HP2-SiS2 (P21/c), Si-site Ir (site 1 of 3), 1 in every 12 substituted by HSE => substitution energy 3.02 eV
monoclinic intermetallic AuCu7Sn8 (P2/m), Sn-site Bi (site 3 of 3), 1 in every 16 substituted by HSE => substitution energy 0.27 eV
tetragonal intermetallic NbPd2Al3 (P4/mmm), Nb-site Mn, 1 in every 4 substituted by HSE (remark: doubtful: it includes the strain energy of another functional's geometry) => substitution energy 0.63 eV
cubic Laves phase NbCr2, Nb-site Ag, 1 in every 8 substituted by GGA-PBEsol => substitution energy 1.46 eV